Computed values

When LiBr (NaCl structure, Fm-3m) is measured, the band gap is 7.6 eV. With r2SCAN+rVV10, we obtain for LiBr in I4/mmm a calculated minimum direct band gap of 5.504 eV. Calculations on Mo3Cr3Si2 in R32, no. 155 (uniaxial [0001] strain of +3%) with r2SCAN yield an electronic DOS in a window of about ±0.2 eV centered on the Fermi energy of 0.597 states/eV per atom, an elastic strain energy of 12.04 meV atom⁻¹ and an applied uniaxial stress (σ > 0 for tension) of 9.726 GPa. As measured, Li (bcc, Im-3m) has a Poisson's ratio of 0.36 (298 K). With r2SCAN, we obtain for Li in Fm-3m, no. 225 a single-crystal elastic constant C44 of 10.61 GPa and a Hill-averaged Poisson ratio of 0.322. Calculations on Sr2HfSnO6 in I4/m, no. 87 with LDA yield a calculated band gap E_g of 4.08 eV. In the lab, unstrained MgF2 (P42/mnm) shows an optical gap of 11.8 eV (single crystal). Calculations on fluorite MgF2 (-3% strain along the [110] axis, no transverse cell relaxation) with GW (G0W0 from PBE) yield a calculated band gap E_g of 10.27 eV. With MACE-MPA-0 (machine-learned potential), we obtain for TaNbO5 in I4mm, no. 107 a volume per atom of 19.4 Å^3/atom. Calculations on AgInAsI in R3m (-3% biaxial strain in the (11-20) plane) with SevenNet-l3i5 (machine-learned potential) yield an elastic strain energy of 10.64 meV atom⁻¹ and an average in-plane stress (tensile positive) of -1.725 GPa. With PET-OMat-S (machine-learned potential), we obtain for Ge2SiN4 in R3m, no. 160 (+0.75% (0001) biaxial strain) a volume per atom of 9.7 Å^3/atom. Calculations on ordered Mg0.625Cd0.375Se in P222, no. 16 with PBE yield a calculated band gap E_g of 1.79 eV. Calculations on Pb2ZrRuO6 in P4/mmm, no. 123 with PBEsol (remark: doubtful: it includes the strain energy of another functional's geometry) yield a formation enthalpy of -1.89 eV per atom. Calculations on In2GaAlSb4 in P-4m2, no. 115 with PBEsol yield a formation enthalpy of -0.09 eV per atom. With LDA, we obtain for VMoSe2Te2 in P-6m2, no. 187 a formation enthalpy of -0.44 eV per atom. With PBE, we obtain for Cr2PBi in P-6m2 a net magnetization of 1.48 Bohr magnetons per atom. Calculations on a two-dimensional (2D) nanosheet of B2PN (in-plane strain: +3%, biaxial) with PBEsol yield an elastic strain energy of 44.91 meV atom⁻¹ and a mean in-plane stress (σ_xx + σ_yy)/2 (negative in compression) of 6.346 N/m. Calculations on WMoO5 in I4mm with PBE yield an electronic DOS in a window of about ±0.2 eV centered on the Fermi energy of 0.403 states/eV per atom. Calculations on NbCoB in P-62m, no. 189 with PBE (remark: doubtful) yield a net magnetization of 0.09 Bohr magnetons per atom.